First-principles data

rhombohedral Li$_{11}$Ba$_{2}$Cd$_{6}$ (#166) by r2SCAN => energy of formation -0.18 eV per atom
A15 Ta$_{3}$Au by PBE => energy of formation -0.05 eV per atom
monoclinic Mn(OH)$_{3}$·H$_{2}$O (#7) by r2SCAN+rVV10 => energy of formation -1.30 eV per atom
hexagonal Li2O2 (P63/mmc) by r2SCAN => energy of formation -1.53 eV per atom [measured: formation enthalpy = -632.62 kJ/mol (hexagonal, 298 K)]
monoclinic Na$_{5}$Co$_{2}$OsO$_{8}$ (#12) by r2SCAN => energy of formation -1.49 eV per atom
YMgSn (P4/nmm) by PBE => energy of formation -0.53 eV per atom
cotunnite-type TiO$_{2}$ by r2SCAN => energy of formation -3.06 eV per atom [measured: TiO2 (phase not stated): formation enthalpy = -944.7 kJ/mol (298 K)]
monoclinic AgBaErS$_{3}$ (#12) by r2SCAN => energy of formation -1.89 eV per atom
orthorhombic Li$_{2}$(N$_{3}$)Cl (#72) by PBE => energy of formation -0.69 eV per atom
triclinic CuCdBS$_{3}$ (#1) by HSEsol => energy of formation -0.53 eV per atom
orthorhombic BaYbHf$_{2}$O$_{6}$ (#26) by PBE => energy of formation -3.25 eV per atom
orthorhombic FeOF (#63) by r2SCAN+U => energy of formation -2.04 eV per atom
cubic Hf$_{6}$Ni$_{16}$Si$_{7}$ (#225) by r2SCAN => energy of formation -0.79 eV per atom
tetragonal Ta$_{4}$NiP (#97) by r2SCAN => energy of formation -0.62 eV per atom
rhombohedral YBiTe$_{3}$ (#160) by r2SCAN+rVV10 => energy of formation -0.95 eV per atom
triclinic Mn$_{3}$CrO$_{8}$ (#1) by r2SCAN+U => energy of formation -1.87 eV per atom